First-principles data

With r2SCAN, we obtain for orthorhombic YAlGeO5 (Pbam, orthorhombic) a static dielectric constant of 11.4.

Calculations on Cs2VO(P2O7) (Pnma) with r²SCAN+U and HSE06 yield a static dielectric constant of 6.3.

With r²SCAN and HSE06, we obtain for thiospinel CoRh2S4 (Fd-3m) a static dielectric constant of 14.1.

Calculations on vimsite (CaB2O2(OH)4) with r2SCAN yield a static dielectric constant of 8.3.

With PBEsol+U, we obtain for rhombohedral NiF3 (R-3, rhombohedral) a static dielectric constant of 6.8.

Calculations on beta-Mg2P2O7 with r2SCAN yield a static dielectric constant of 8.3. When Mg2P2O7 (α, P21/c) is measured, the static permittivity is 6.1 (ceramic, microwave frequency).

With r2SCAN, we obtain for BiMg2VO6 (Cmcm) (remark: has imaginary modes) a static dielectric constant of 12.9.

With r²SCAN+U, we obtain for LaCo3O6 (C2/m) a static dielectric constant of 12.2.